{"formula": "interstitial O in amorphous In-Ga-Zn oxide (In:Ga:Zn = 3:1:1)", "case": "mean over sites", "xc": "DD-PBE0 + transition-state theory with r²SCAN prefactors", "remark": "a learned potential made the glass; not checked against measurements; it may sooner change its charge at most sites; a lower hop is often missed", "log₁₀ of the minimum-barrier hop rate (per s) of the spare O²⁻ ion, charge -2, at 100 °C": 0.7, "log₁₀ of the minimum-barrier hop rate (per s) of the spare O²⁻ ion, charge -2, at 250 °C": 4.2, "log₁₀ of the minimum-barrier hop rate (per s) of the spare O²⁻ ion, charge -2, at 400 °C": 6.2}
{"formula": "O_i in a-In-Ga-Zn-O (In:Ga:Zn = 2:1:1)", "case": "mean over sites", "xc": "DD-PBE0 + transition-state theory with r²SCAN prefactors", "remark": "a learned potential made the glass; not checked against measurements; it may sooner change its charge at most sites; a lower hop is often missed", "log10 k_hop, O-O bond passing to a different O pair via the lowest barrier, k in s⁻¹, q = 0, 100 °C": -6.4, "log10 k_hop, O-O bond passing to a different O pair via the lowest barrier, k in s⁻¹, q = 0, 250 °C": -0.9, "log10 k_hop, O-O bond passing to a different O pair via the lowest barrier, k in s⁻¹, q = 0, 400 °C": 2.2}
{"formula": "an O vacancy in amorphous Ga-Zn oxide (Ga:Zn = 2:1)", "case": "mean over sites", "xc": "DD-PBE0 + transition-state theory with r²SCAN prefactors", "remark": "a learned potential made the glass; not checked against measurements", "log10 of the vacancy hop rate (s⁻¹), lowest-barrier hop, charge state +2, 100 °C": 2.3}
{"formula": "H2 interstitial in amorphous Ga-Zn oxide with a cation ratio of Ga:Zn = 5:1", "case": "mean over sites beside voids", "xc": "HISS + transition-state theory with r²SCAN prefactors", "remark": "a learned potential made the glass; not checked against measurements", "log10 hop frequency per second over the lowest barrier taking H2 to one H bonded to a metal plus a hydroxyl, charge 0, 100 °C": -0.9}
{"formula": "interstitial oxygen in amorphous indium gallium oxide (In:Ga = 1:5)", "case": "mean over sites", "xc": "DD-PBE0 + transition-state theory with r²SCAN prefactors", "remark": "a learned potential made the glass; not checked against measurements; it may sooner change its charge at most sites; a lower hop is often missed", "log10 k_hop, O-O bond passing to a different O pair via the lowest barrier, k in s⁻¹, q = 0, 100 °C": -7.2, "log10 k_hop, O-O bond passing to a different O pair via the lowest barrier, k in s⁻¹, q = 0, 250 °C": -1.3, "log10 k_hop, O-O bond passing to a different O pair via the lowest barrier, k in s⁻¹, q = 0, 400 °C": 1.9}
{"formula": "oxygen vacancy in amorphous In–Ga–Zn–O (In:Ga:Zn = 4:2:3)", "case": "mean over sites", "xc": "HISS + transition-state theory with r²SCAN prefactors", "remark": "a learned potential made the glass; not checked against measurements", "log10 of the vacancy hop rate (s⁻¹), lowest-barrier hop, charge state +2, 100 °C": 5.1}
{"formula": "interstitial H in amorphous In-Ga-Zn oxide (In:Ga:Zn = 2:3:1)", "case": "mean over sites", "xc": "HSE06 + transition-state theory with r²SCAN prefactors", "remark": "a learned potential made the glass; not checked against measurements; in r2SCAN it would probably ionise first at some sites", "common logarithm of the jump frequency in s⁻¹ for the lowest-barrier H migration step among metal cations, charge state -1, at 100 °C": 1.1}
{"formula": "an O vacancy in amorphous Ga-Zn oxide (Ga:Zn = 1:1)", "case": "mean over sites", "xc": "HISS + transition-state theory with r²SCAN prefactors", "remark": "a learned potential made the glass; not checked against measurements", "log10 of the vacancy hop rate (s⁻¹), lowest-barrier hop, charge state +2, 100 °C": 1.4}
{"formula": "Cl on O's site in amorphous In-Ga oxide (In:Ga = 1:2)", "case": "mean over sites", "xc": "r²SCAN + transition-state theory", "remark": "a learned potential made the glass; not checked against measurements; a lower hop is often missed; one hop doesn't show how mobile it is", "lg of the lowest-barrier Cl migration-hop rate in s⁻¹, charge +1, at 100 °C": -12.0, "lg of the lowest-barrier Cl migration-hop rate in s⁻¹, charge +1, at 250 °C": -4.6, "lg of the lowest-barrier Cl migration-hop rate in s⁻¹, charge +1, at 400 °C": -0.5}
{"formula": "Cl on O's site in amorphous Ga-Zn oxide (Ga:Zn = 1:2)", "case": "mean over sites", "xc": "HSE06 (relaxed in HSE06) + transition-state theory with r²SCAN prefactors", "remark": "a learned potential made the glass; not checked against measurements; a lower hop is often missed; one hop doesn't show how mobile it is", "lg of the lowest-barrier Cl migration-hop rate in s⁻¹, charge +1, at 100 °C": -11.5, "lg of the lowest-barrier Cl migration-hop rate in s⁻¹, charge +1, at 250 °C": -4.4, "lg of the lowest-barrier Cl migration-hop rate in s⁻¹, charge +1, at 400 °C": -0.4}
{"formula": "H at an interstitial site of a-InGaSnZnO (In:Ga:Sn:Zn = 2:1:1:2)", "case": "mean over sites", "xc": "HSE06 + transition-state theory with r²SCAN prefactors", "remark": "a learned potential made the glass; not checked against measurements; only 9 of 18 sites gave a value; in r2SCAN it would probably ionise first at some sites; a larger cell would probably lower r2SCAN's barrier at most sites", "log₁₀ Γ (Γ in s⁻¹), minimum-barrier hop from metal-bonded H to hydroxyl, charge -1, T = 100 °C": -1.1, "log₁₀ Γ (Γ in s⁻¹), minimum-barrier hop from metal-bonded H to hydroxyl, charge -1, T = 250 °C": 3.0, "log₁₀ Γ (Γ in s⁻¹), minimum-barrier hop from metal-bonded H to hydroxyl, charge -1, T = 400 °C": 5.3}
{"formula": "one H sitting in an O vacancy of amorphous In-Ge oxide having In:Ge = 5:1", "case": "mean over sites", "xc": "r²SCAN + transition-state theory", "remark": "a learned potential made the glass; not checked against measurements; in r2SCAN it would probably ionise first at some sites", "common logarithm of the jump frequency in s⁻¹ for the lowest-barrier H migration step among metal cations, charge state +1, at 100 °C": -7.1, "common logarithm of the jump frequency in s⁻¹ for the lowest-barrier H migration step among metal cations, charge state +1, at 250 °C": -1.5, "common logarithm of the jump frequency in s⁻¹ for the lowest-barrier H migration step among metal cations, charge state +1, at 400 °C": 1.7}
{"formula": "H_i in a-Al-Sn-Zn-O (Al:Sn:Zn = 1:2:4)", "case": "mean over sites", "xc": "HSE06 + transition-state theory with r²SCAN prefactors", "remark": "a learned potential made the glass; not checked against measurements; in r2SCAN it would probably ionise first at some sites; leaves out hops that are too fast for the theory, which lowers the mean", "common logarithm of the jump frequency in s⁻¹ for the lowest-barrier H migration step among metal cations, charge state -1, at 100 °C": 2.6, "common logarithm of the jump frequency in s⁻¹ for the lowest-barrier H migration step among metal cations, charge state -1, at 250 °C": 5.6, "common logarithm of the jump frequency in s⁻¹ for the lowest-barrier H migration step among metal cations, charge state -1, at 400 °C": 7.3}
{"formula": "oxygen vacancy in amorphous In–Sc–O (In:Sc = 5:1)", "case": "mean over sites", "xc": "r²SCAN + transition-state theory", "remark": "a learned potential made the glass; not checked against measurements", "log10 of the vacancy hop rate (s⁻¹), lowest-barrier hop, charge state +2, 100 °C": 5.0, "log10 of the vacancy hop rate (s⁻¹), lowest-barrier hop, charge state +2, 250 °C": 7.3, "log10 of the vacancy hop rate (s⁻¹), lowest-barrier hop, charge state +2, 400 °C": 8.6}
{"formula": "interstitial Cl in amorphous InGaZnO4 (cooled at 270 K/ps)", "case": "mean over sites", "xc": "HSE06 + transition-state theory with r²SCAN prefactors", "remark": "a learned potential made the glass; not checked against measurements; a lower hop is often missed; one hop doesn't show how mobile it is", "lg of the lowest-barrier Cl migration-hop rate in s⁻¹, charge -1, at 100 °C": -0.4, "lg of the lowest-barrier Cl migration-hop rate in s⁻¹, charge -1, at 250 °C": 3.3, "lg of the lowest-barrier Cl migration-hop rate in s⁻¹, charge -1, at 400 °C": 5.3}
{"formula": "H_i in a-In-Sn-Zn-O (In:Sn:Zn = 4:1:1)", "case": "mean over sites", "xc": "HISS + transition-state theory with r²SCAN prefactors", "remark": "a learned potential made the glass; not checked against measurements", "base-10 logarithm of the transition-state-theory rate (per second) of the lowest-barrier proton migration step to another O, q = +1, 100 °C": 5.6, "base-10 logarithm of the transition-state-theory rate (per second) of the lowest-barrier proton migration step to another O, q = +1, 250 °C": 7.7}
{"formula": "interstitial hydrogen in amorphous tin zinc oxide (Sn:Zn = 1:2)", "case": "mean over sites", "xc": "r²SCAN + transition-state theory", "remark": "a learned potential made the glass; not checked against measurements; only 6 of 18 sites gave a value; in r2SCAN it would probably ionise first at some sites", "log₁₀ Γ (Γ in s⁻¹), minimum-barrier hop from metal-bonded H to hydroxyl, charge -1, T = 100 °C": 3.7, "log₁₀ Γ (Γ in s⁻¹), minimum-barrier hop from metal-bonded H to hydroxyl, charge -1, T = 250 °C": 6.5, "log₁₀ Γ (Γ in s⁻¹), minimum-barrier hop from metal-bonded H to hydroxyl, charge -1, T = 400 °C": 8.1}
{"formula": "interstitial chlorine in amorphous indium zinc oxide (In:Zn = 1:1)", "case": "mean over sites", "xc": "r²SCAN + transition-state theory", "remark": "a learned potential made the glass; not checked against measurements; a lower hop is often missed; one hop doesn't show how mobile it is", "lg of the lowest-barrier Cl migration-hop rate in s⁻¹, charge -1, at 100 °C": -3.6, "lg of the lowest-barrier Cl migration-hop rate in s⁻¹, charge -1, at 250 °C": 1.1, "lg of the lowest-barrier Cl migration-hop rate in s⁻¹, charge -1, at 400 °C": 3.6}
{"formula": "H_i in a-In-Al-Zn-O (In:Al:Zn = 3:1:2)", "case": "mean over sites", "xc": "r²SCAN + transition-state theory", "remark": "a learned potential made the glass; not checked against measurements; in r2SCAN it would probably ionise first at some sites", "common logarithm of the jump frequency in s⁻¹ for the lowest-barrier H migration step among metal cations, charge state -1, at 100 °C": 3.1, "common logarithm of the jump frequency in s⁻¹ for the lowest-barrier H migration step among metal cations, charge state -1, at 250 °C": 5.9, "common logarithm of the jump frequency in s⁻¹ for the lowest-barrier H migration step among metal cations, charge state -1, at 400 °C": 7.4}
{"formula": "V_OH defect (one H inside an O vacancy) in a-In-Ga-Zn-O with In:Ga:Zn = 2:1:2", "case": "mean over sites", "xc": "HSE06 (relaxed in HSE06) + transition-state theory with r²SCAN prefactors", "remark": "a learned potential made the glass; not checked against measurements", "common logarithm of the jump frequency in s⁻¹ for the lowest-barrier H migration step among metal cations, charge state +1, at 400 °C": 0.2}
{"formula": "two H at a single O vacancy site in amorphous In Ga Zn oxide with In, Ga and Zn in the atomic ratio 1:4:1", "case": "mean over sites", "xc": "DD-PBE0 + transition-state theory with r²SCAN prefactors", "remark": "a learned potential made the glass; not checked against measurements", "common logarithm of the jump frequency in s⁻¹ for the lowest-barrier H migration step among metal cations, charge state 0, at 100 °C": 1.0}
{"formula": "one H sitting in an O vacancy of amorphous In-Sb oxide having In:Sb = 5:1", "case": "mean over sites", "xc": "r²SCAN + transition-state theory", "remark": "a learned potential made the glass; not checked against measurements; in r2SCAN it would probably ionise first at some sites", "log₁₀ Γ (Γ in s⁻¹), minimum-barrier hop from metal-bonded H to hydroxyl, charge +1, T = 100 °C": 2.4, "log₁₀ Γ (Γ in s⁻¹), minimum-barrier hop from metal-bonded H to hydroxyl, charge +1, T = 250 °C": 5.3, "log₁₀ Γ (Γ in s⁻¹), minimum-barrier hop from metal-bonded H to hydroxyl, charge +1, T = 400 °C": 7.1}
{"formula": "interstitial oxygen in amorphous indium zinc oxide (In:Zn = 1:2)", "case": "mean over sites", "xc": "HISS + transition-state theory with r²SCAN prefactors", "remark": "a learned potential made the glass; not checked against measurements; it may sooner change its charge at most sites; a lower hop is often missed", "log10 k_hop, O-O bond passing to a different O pair via the lowest barrier, k in s⁻¹, q = 0, 100 °C": -10.6, "log10 k_hop, O-O bond passing to a different O pair via the lowest barrier, k in s⁻¹, q = 0, 250 °C": -3.7, "log10 k_hop, O-O bond passing to a different O pair via the lowest barrier, k in s⁻¹, q = 0, 400 °C": 0.1}
{"formula": "interstitial F in amorphous In-Ga oxide (In:Ga = 3:1)", "case": "mean over sites", "xc": "HISS + transition-state theory with r²SCAN prefactors", "remark": "a learned potential made the glass; not checked against measurements; a lower hop is often missed; one hop doesn't show how mobile it is", "lg of the lowest-barrier F migration-hop rate in s⁻¹, charge -1, at 100 °C": -0.7, "lg of the lowest-barrier F migration-hop rate in s⁻¹, charge -1, at 250 °C": 3.2, "lg of the lowest-barrier F migration-hop rate in s⁻¹, charge -1, at 400 °C": 5.3}